Q: What does r²SCAN with HSE06 band edges give for MoP on top of c-BN(110) (remark: this method failed its lab check)?
A: The n-type Schottky barrier is 3.06 eV and the p-type Schottky barrier is 2.72 eV.

Q: What does r²SCAN+rVV10 give for γ′-Cu3Al(021) on a hexagonal Si3N4(10-10) substrate?
A: The shortest nearest-neighbor distance across the interface is 1.90 Å and the potential step due to the interface dipole is -0.58 eV.

Q: What does r²SCAN with HSE06 band edges give for the NiW/a-HfO2 interface (remark: a learned potential made the glass; doubtful)?
A: The p-type Schottky barrier is 3.767 eV.

Task: estimate the DFT (r2SCAN) result for Pt7Cu on top of ZnTe(110).
Answer: specific interfacial energy 0.53 J/m2

Task: estimate the r²SCAN with hybrid band edges result for a-Hf0.9Si0.1O1.45N0.36/4H-SiC (remark: a learned potential made the glass).
Answer: valence band offset (barrier for holes) 1.331 eV

Task: estimate the r²SCAN+rVV10 result for cubic C(110) on a cubic InP(110) substrate.
Answer: shortest nearest-neighbor distance across the interface 1.88 Å

Task: estimate the r²SCAN+rVV10 result for Pbcn Mo2C(010) on P21 Te2O5(001).
Answer: shortest nearest-neighbor distance across the interface 1.87 Å and potential step due to the interface dipole -1.21 eV

Task: estimate the DFT (r2SCAN) result for Ti5Sn3 on top of AlN(0001).
Answer: specific interfacial energy 1.81 J/m2

Task: estimate the DFT (r2SCAN) result for crystalline Hf3TaN4 on amorphous HfO2 with 2 O/nm² between them (remark: a learned potential made the glass).
Answer: work function of the separated electrode 4.871 eV and work of separation W_sep without relaxation 4.458 J/m2

Task: estimate the DFT (r2SCAN) result for Pd5B2 on top of 3C-SiC(001).
Answer: specific interfacial energy 1.30 J/m2

Q: What does r²SCAN+rVV10 with HSE06 band edges give for a B27-TiB(001) contact to monoclinic ZrO2(11-1) (remark: this method failed a lab check: a barrier's change between two metals on one substrate)?
A: The n-type Schottky barrier is 1.31 eV and the p-type Schottky barrier is 3.89 eV.

Task: estimate the DFT (r2SCAN) result for crystalline Hf3AlN4 on amorphous Al2O3 with 4.5 O/nm² between them (remark: a learned potential made the glass; this method failed its lab check).
Answer: EWF 3.956 eV

Task: estimate the a dielectric-dependent hybrid+SOC result for the BaZrO3/Sr0.5Pb0.5HfO3 interface, strained to Sr0.5Pb0.5HfO3 (001) (remark: this method failed a lab check: barrier for electrons).
Answer: conduction band step from BaZrO3 to Sr0.5Pb0.5HfO3 0.119 eV

Task: estimate the r²SCAN+rVV10 result for a Ni(111)/Pt2Si(112) stack (remark: this method failed its lab check).
Answer: W_sep 3.52 J/m2, work of adhesion (capped at twice the metal surface energy) 3.52 J/m2 and contact angle (CA) 65 °

Q: What does r²SCAN+rVV10 give for Pmc21 AlGaN2(100) [wurtzite (11-20)] on Cmcm MgTi2O5(110)?
A: The W_sep is 2.20 J/m2, the shortest nearest-neighbor distance across the interface is 1.81 Å and the potential step due to the interface dipole is 0.77 eV.

Task: estimate the r²SCAN+rVV10 with HSE06 band edges result for a Pb(001)/LiTaO3(10−10) stack.
Answer: n-type Schottky barrier 0.75 eV

Task: estimate the DFT (r2SCAN) result for TiSi2 on top of Ga2AsP(110).
Answer: specific interfacial energy 1.10 J/m2

Q: What does r²SCAN+rVV10 give for anti-Ruddlesden-Popper Ca4P2O(101) on a proustite Ag3AsS3(11-20) substrate?
A: The W_sep is 1.35 J/m2, the shortest nearest-neighbor distance across the interface is 2.49 Å and the potential step due to the interface dipole is -1.87 eV.

Q: What does r²SCAN+rVV10 with HSE06 band edges give for a rhombohedral Bi2Te2S(0001)/PuBr3-type DyCl3(010) junction (remark: 4f levels left out)?
A: The valence band step from DyCl3 to Bi2Te2S is 3.03 eV.

Q: What does r²SCAN+rVV10 give for β′-NbRu(101) on a tetragonal Cu2ZnGeS4(001) substrate (remark: this method failed a lab check: work of separation)?
A: The W_sep is 2.29 J/m2.

Q: What does r²SCAN+rVV10 with HSE06 band edges give for a rhombohedral CsICl2(01-12)/tetragonal SnO(001) junction?
A: The valence band step from SnO to CsICl2 is -2.51 eV and the conduction band step from SnO to CsICl2 is 0.45 eV.

Q: What does r²SCAN+rVV10 give for chalcopyrite AgInTe2(110) on a cubic CdTe(110) substrate?
A: The W_sep is 0.74 J/m2, the distance between the closest film and substrate atoms is 2.76 Å and the interface dipole barrier is 0.09 eV.

Task: estimate the DFT (r2SCAN) result for Ti3Rh5 on top of ZnS(001).
Answer: specific interfacial energy 1.04 J/m2

Task: estimate the DFT (r2SCAN) result for ScPt3 on top of 4H-SiC(000-1).
Answer: specific interfacial energy 1.29 J/m2